{"formula": "ScSi2NbO8", "sg": "I-4m2", "case": "Ga substituting for Si (site 2 of 2), 1 in 6", "xc": "GGA-PBEsol", "remark": "doubtful", "net magnetic moment of the simulation cell (spin only) [μB]": 0.000, "highest spin moment of any atom [μB]": 0.000}
{"formula": "Cl1 Cs4 P1", "sg": "Pmc21", "case": "neutral Cl-on-P antisite (Cl_P), 24-atom host supercell", "xc": "PBE0", "net magnetic moment of the simulation cell (spin only) [μB]": 0.000, "highest spin moment of any atom [μB]": 0.000}
{"formula": "C15 ScCo2", "case": "neutral Sc vacancy (V_Sc), 24-atom host supercell", "xc": "GGA-PBE", "remark": "doubtful", "net magnetic moment of the simulation cell (spin only) [μB]": 17.16}
{"formula": "Al1 In1 N2", "sg": "P3m1", "case": "neutral N self-interstitial (N_i), 36-atom host supercell", "xc": "GGA-PBEsol", "net magnetic moment of the simulation cell (spin only) [μB]": 1, "highest spin moment of any atom [μB]": 0.207}
{"formula": "Cl1 N1 Na1 Sc1", "sg": "R3m", "case": "neutral N vacancy (V_N), 52-atom host supercell", "xc": "GGA-PBEsol", "net magnetic moment of the simulation cell (spin only) [μB]": 1, "highest spin moment of any atom [μB]": 0.084}
{"formula": "Br3 Cl3 Ti2", "case": "Ti-site Sn (Sn_Ti) in a sheet, substituted fraction x = 1/8", "xc": "GGA-PBE", "net magnetic moment of the simulation cell (spin only) [μB]": 6, "highest spin moment of any atom [μB]": 0.788}
{"formula": "Mg1 O4 Zn3", "sg": "Pmm2", "case": "O-site N (N_O) (next to 2 Mg and 2 Zn), doped with 6.25% nitrogen", "xc": "GGA-PBE", "remark": "doubtful", "net magnetic moment of the simulation cell (spin only) [μB]": 1, "highest spin moment of any atom [μB]": 0.564}
{"formula": "Ge1 Si1", "sg": "P21", "case": "neutral interstitial H (H_i), 32-atom host supercell", "xc": "rSCAN", "remark": "doubtful", "net magnetic moment of the simulation cell (spin only) [μB]": 0.125, "highest spin moment of any atom [μB]": 0.026}
{"formula": "Al3 O6 Ti1", "sg": "R3", "case": "neutral Al vacancy (V_Al) (site 1 of 3), 40-atom host supercell", "xc": "GGA-PBEsol", "net magnetic moment of the simulation cell (spin only) [μB]": 1, "highest spin moment of any atom [μB]": 0.199}
{"formula": "wurtzite GaN", "sg": "P63mc", "case": "neutral Ga interstitial, 36-atom cell", "xc": "GGA-PBE", "net magnetic moment of the simulation cell (spin only) [μB]": 0.925, "highest spin moment of any atom [μB]": 0.118}
{"formula": "3R-LaCuO2", "case": "O-site P (P_O), substituted fraction x = 1/16", "xc": "GGA-PBE", "net magnetic moment of the simulation cell (spin only) [μB]": 1, "highest spin moment of any atom [μB]": 0.189}
{"formula": "Ge1 S1 Se1", "sg": "C2", "case": "Ge-site Ga (Ga_Ge), substituted fraction x = 1/12", "xc": "PW91", "remark": "doubtful: the moment doesn't fit the electron count, so bands are partly filled on this k-mesh", "net magnetic moment of the simulation cell (spin only) [μB]": 0.666, "highest spin moment of any atom [μB]": 0.133}
{"formula": "Al1 Ga1 O3", "sg": "P1", "case": "neutral Ga vacancy (V_Ga) (6-fold site), 30-atom host supercell", "xc": "GGA-PBE", "net magnetic moment of the simulation cell (spin only) [μB]": 2.999, "highest spin moment of any atom [μB]": 0.419}
{"formula": "As1 Cl1 Ti1", "sg": "P3m1", "case": "neutral interstitial Li (Li_i), biaxially strained by +1% in the (0001) plane, cell of 27 atoms", "xc": "GGA-PBE", "remark": "doubtful", "net magnetic moment of the simulation cell (spin only) [μB]": 0.285, "highest spin moment of any atom [μB]": 0.032}
{"formula": "Al2 As5 Ga2 In1", "sg": "Imm2", "case": "neutral Al vacancy (V_Al) (site 2 of 2), 30-atom host supercell", "xc": "DFT-LDA", "remark": "doubtful", "net magnetic moment of the simulation cell (spin only) [μB]": 0.428, "highest spin moment of any atom [μB]": 0.047}
{"formula": "Li2 Nb1 O6 Ta1", "sg": "R3", "case": "Ta-site Mo (Mo_Ta), substituted fraction x = 1/4", "xc": "GGA-PBEsol", "net magnetic moment of the simulation cell (spin only) [μB]": 1}